compound & symmetry & method & result \\
\hline
BiInSnSe & P3m1, no. 156 & PET-OMAD-S+D3(BJ) (machine-learned potential) & volume 30 Å³ per atom \\
Pd2LaEuSb2 & P-3m1, no. 164 & r²SCAN & energy of formation -1.2 eV per atom \\